Calculated properties

HfO2 with a crystalline Hf3WC4 metal gate / r²SCAN (remark: a learned potential made the glass; this method failed its lab check) / effective metal work function: 4.090 eV
Al2O3 with a crystalline W3TaN4 metal gate, interfacial oxygen 2 nm⁻² / r²SCAN (remark: a learned potential made the glass; this method failed its lab check) / effective metal work function: 5.320 eV
Al2O3 with a Sn3Tc metal gate / r²SCAN (remark: a learned potential made the glass; this method failed a lab check: effective work function on HfO₂) / effective metal work function: 4.180 eV
ZrO2 with a Ta metal gate / r²SCAN (remark: a learned potential made the glass; this method failed a lab check: effective work function on HfO₂) / effective metal work function: 3.960 eV
Al2O3 with a Lu metal gate / r²SCAN (remark: a learned potential made the glass; this method failed a lab check: effective work function on HfO₂) / effective metal work function: 3.360 eV
ZrO2 with a crystalline Mo3Pt metal gate, interfacial oxygen 4.5 nm⁻² / r²SCAN (remark: a learned potential made the glass; this method failed its lab check) / effective metal work function: 4.545 eV
HfSiO4 with a crystalline TaN metal gate, interfacial oxygen 2 nm⁻² / r²SCAN (remark: a learned potential made the glass; this method failed its lab check) / effective metal work function: 5.437 eV
largely disordered Hf3Ir on amorphous HfSiO4 with 7 O/nm² between them / r²SCAN (remark: a learned potential made the glass; this method failed its lab check) / effective metal work function: 3.770 eV
ZrO2 with an Al3Pt metal gate / r²SCAN (remark: a learned potential made the glass; this method failed a lab check: effective work function on HfO₂) / effective metal work function: 3.648 eV
Al2O3 with a largely disordered Sr metal gate, interfacial oxygen 2 nm⁻² / r²SCAN (remark: a learned potential made the glass; this method failed its lab check) / effective metal work function: 3.181 eV
Al2O3 with a crystalline TiVN2 metal gate, interfacial oxygen 7 nm⁻² / r²SCAN (remark: a learned potential made the glass; this method failed its lab check) / effective metal work function: 5.767 eV
MgPt on amorphous Al2O3 / r²SCAN (remark: a learned potential made the glass; this method failed a lab check: effective work function on HfO₂) / effective metal work function: 3.790 eV
SiO2 with a Zn3Mo metal gate / r²SCAN (remark: a learned potential made the glass) / effective metal work function: 3.927 eV / vacuum work function of the separated metal slab: 4.248 eV / ideal work of separation with unrelaxed surfaces: 0.217 J m⁻²
crystalline NbTaN2 on amorphous Al2O3 with 7 O/nm² between them / r²SCAN (remark: a learned potential made the glass; this method failed its lab check) / effective metal work function: 5.893 eV
La3Ir on amorphous SiO2 / r²SCAN (remark: a learned potential made the glass) / effective metal work function: 2.935 eV / vacuum work function of the separated metal slab: 2.584 eV
Ni3Sn on amorphous Al2O3 / r²SCAN (remark: a learned potential made the glass; this method failed a lab check: effective work function on HfO₂) / effective metal work function: 4.361 eV
HfSiO4 with a largely disordered La3Os metal gate / r²SCAN (remark: a learned potential made the glass; this method failed its lab check) / effective metal work function: 3.494 eV
largely disordered Ca3Sc on amorphous Al2O3 with 4.5 O/nm² between them / r²SCAN (remark: a learned potential made the glass; this method failed its lab check) / effective metal work function: 3.227 eV
Al2O3 with a largely disordered Hf3Au metal gate, interfacial oxygen 7 nm⁻² / r²SCAN (remark: a learned potential made the glass; this method failed its lab check) / effective metal work function: 3.339 eV
HfSiO4 with a crystalline Ir3Al metal gate / r²SCAN (remark: a learned potential made the glass; this method failed its lab check) / effective metal work function: 4.976 eV
HfO2 with a crystalline AlCr metal gate, interfacial oxygen 2 nm⁻² / r²SCAN (remark: a learned potential made the glass; this method failed its lab check) / effective metal work function: 3.727 eV
ZrO2 with a Re3Zr metal gate / r²SCAN (remark: a learned potential made the glass; this method failed a lab check: effective work function on HfO₂) / effective metal work function: 3.911 eV
Al2O3 with a Bi3Fe metal gate / r²SCAN (remark: a learned potential made the glass; this method failed a lab check: effective work function on HfO₂) / effective metal work function: 4.342 eV
crystalline Nb on amorphous HfO2 with 2 O/nm² between them / r²SCAN (remark: a learned potential made the glass; this method failed its lab check) / effective metal work function: 3.760 eV